Sr₂KSbO in P4/mmm by DFT (PBEsol) (remark: without LO-TO splitting) → maximum zone-center phonon frequency (no LO-TO splitting) 345 cm-1
CdSnTe₂ in P3m1 by DFT-LDA → calculated E_g 0.0 eV
L10 PdMn, -1.5% strain applied along the [110] axis by DFT (PBEsol) → magnetic moment per atom 0.0 Bohr magnetons per atom
Sn₂YAl in I4/mmm by hybrid DFT (HSE06) → V/N 24 Å3/atom